First-principles data

1. polar orthorhombic (Pca21) Hf0.5Zr0.5O2 with Ba on 6.25% of the cation sites and compensating vacancies on 3.12% of the O sites, (111) film at +2% biaxial strain, one quasi-random Hf15Zr15Ba2O62 cell: r2SCAN+rVV10 (remark: the polar phase is strongly distorted) average Bader charge of Ba 1.54 e, average Bader charge of Hf 2.72 e, average Bader charge of Zr 2.68 e, average Bader charge of O -1.36 e
2. Ba-doped m-HfO2 (P21/c), 3.12 cat% Ba, with 1.56% compensating O vacancies, in-plane lattice fixed to the polar phase's (001) plane at +2% biaxial strain, most stable orientation of this phase, one Hf31BaO63 special quasirandom structure: r2SCAN+rVV10 average Bader charge of Ba 1.54 e, average Bader charge of Hf 2.72 e, average Bader charge of O -1.36 e
3. monoclinic (P21/c) Hf0.5Zr0.5O2 with Ba on 3.12% of the cation sites and compensating vacancies on 1.56% of the O sites, clamped to the polar phase's (111) plane at +2% biaxial strain, in its own lowest orientation, one quasi-random Zr16Hf15BaO63 cell: r2SCAN+rVV10 average Bader charge of Ba 1.52 e, average Bader charge of Hf 2.71 e, average Bader charge of Zr 2.67 e, average Bader charge of O -1.35 e
4. tetragonal ZrO2:Ba,Mo (P42/nmc, 6.25% Ba and 6.25% Mo relative to all cations), cell and ions relaxed to zero stress, single Zr28Ba2Mo2O64 SQS cell: r2SCAN+rVV10 (remark: the tetragonal cell is distorted, and is tetragonal only on average) average Bader charge of Ba 1.55 e, average Bader charge of Zr 2.69 e, average Bader charge of Mo 2.81 e, average Bader charge of O -1.31 e
5. polar o-ZrO2 with 3.12% of the cations replaced by Ba and 1.56% of the O sites left vacant as compensation, in-plane lattice fixed to the polar phase's (001) plane at +3% biaxial strain, most stable orientation of this phase, one Zr31BaO63 special quasirandom structure: r2SCAN+rVV10 average Bader charge of Ba 1.54 e, average Bader charge of Zr 2.68 e, average Bader charge of O -1.34 e
6. Ba/W co-substituted Pca2₁ ZrO2 (Ba on 6.25% of cation sites, W on 6.25% of cation sites), cell and ions relaxed to zero stress, single Zr28Ba2W2O64 SQS cell: r2SCAN+rVV10 average Bader charge of Ba 1.55 e, average Bader charge of Zr 2.68 e, average Bader charge of W 3.12 e, average Bader charge of O -1.32 e